Simulation summary

## C12H6F2N2O4Zn (space group Fdd2)
r2SCAN+rVV10 results
electrons per atom (filled shells, N 2p): 3.7
band centre from the valence band top (filled shells, N 2p): -4.76 eV
electrons per atom (filled shells, H 1s): 0.7
band centre from the valence band top (filled shells, H 1s): -6.12 eV
electrons per atom (filled shells, F 2p): 5.3
band centre from the valence band top (filled shells, F 2p): -5.98 eV

## LaIrGe3 (space group I4mm)
DFT (r2SCAN) results
plasma frequency: 3.77 eV
rms Fermi velocity: 6.27 ×10⁵ m/s
resistivity times mean free path: 22.1 ×10⁻¹⁶ Ω m²
lowest plasma frequency: 3.56 eV
highest plasma frequency: 4.16 eV
resistivity times mean free path along best axis: 17.5 ×10⁻¹⁶ Ω m²

## CuCrTaO6 (space group P42nm)
r2SCAN+U results
electron mass (in the ab plane): 0.54 m_e
electron mass (along c): 2.2 m_e

## ZrTi2Fe (space group P4/mmm)
DFT (r2SCAN) results
electrons per atom (filled shells, Zr 4d): 3.3
band centre from the Fermi level (filled shells, Zr 4d): -1.30 eV
electrons per atom (filled shells, Ti 3d): 2.9
band centre from the Fermi level (filled shells, Ti 3d): -1.62 eV
electrons per atom (filled shells, Fe 3d): 6.9
band centre from the Fermi level (filled shells, Fe 3d): -1.97 eV

## Au8ZnGe2 (space group C2/m)
DFT (r2SCAN) results
plasma frequency: 5.33 eV
rms Fermi velocity: 8.48 ×10⁵ m/s
resistivity times mean free path: 15.6 ×10⁻¹⁶ Ω m²
lowest plasma frequency: 5.24 eV
highest plasma frequency: 5.41 eV
resistivity times mean free path along best axis: 15.3 ×10⁻¹⁶ Ω m²

## Co2Zn (space group C2/m)
DFT (r2SCAN) results
mean Bader basin volume (Co): 11.4 Å³
mean Bader basin volume (Zn): 11.6 Å³

## La5Co2Sn (space group I4/mcm)
DFT (r2SCAN) results
nearest neighbours (La–Co): 2.94 Å
nearest neighbours (La–Sn): 3.45 Å

## Cs2NiVSe4 (space group C2/c)
r2SCAN+rVV10 results
electron mass (along b): 5.7 m_e
electron mass (along a): 31 m_e

## PrPtSi (space group I41md)
DFT (r2SCAN) results
nearest neighbours (Pt–Si): 2.43 Å
nearest neighbours (Pr–Pt): 3.16 Å

## CaMn6As4 (space group P-6m2)
DFT (r2SCAN) results
field gradient Vzz (Ca): -1.72 ×10²¹ V/m²
field gradient's asymmetry (Ca): 0.00
quadrupole coupling size (Ca): 1.70 MHz
highest NQR line (Ca): 0.365 MHz

## La6C2O3N (space group C2/m)
DFT (r2SCAN) results
elastic constant (C46): 4.2 GPa

## Sr2GaSi3 (space group Pmm2)
DFT (r2SCAN) results
width of hyperbolic range: 0.00 eV
mean interband ε2 from 800 to 2500 nm: 25

## CuInS2 (space group R3m)
hybrid DFT (HSE06) results
calculated band gap: 0.00 eV
expt.: CuInS2 (phase not stated): band gap 1.55 eV (77 K)

## BiCuIO6 (space group C2/c)
DFT (r2SCAN) results
hole mass (at 11° from a): 9.5 m_e
hole mass (along b): 18 m_e
hole mass (at 11° from the normal to the ab plane): 35 m_e

## Ca2LaZn2 (space group Cmcm)
DFT (r2SCAN) results
reflectance (450 nm): 51 %
reflectance (550 nm): 63 %
reflectance (633 nm): 63 %
reflectance (650 nm): 63 %

## Ag3InAl (space group P21/c)
DFT (r2SCAN) results
field gradient Vzz (In): 1.78 ×10²¹ V/m²
field gradient's asymmetry (In): 0.85
quadrupole coupling size (In): 33.2 MHz
highest NQR line (In): 5.20 MHz
field gradient Vzz (Al): -0.50 ×10²¹ V/m²
field gradient's asymmetry (Al): 0.73